CuPt-ordered GaAlAs₂(112̄0) slab, film thickness 10.0 Å; RPBE+D3; CBM depth below vacuum 4.12 eV
BN in P6̄m2, no. 187, nanosheet, layer count 2; rev-vdW-DF2 (remark: doubtful); CBM depth below vacuum 1.65 eV [experimental value: BN (cubic, F-43m): electron affinity = -0.3 eV]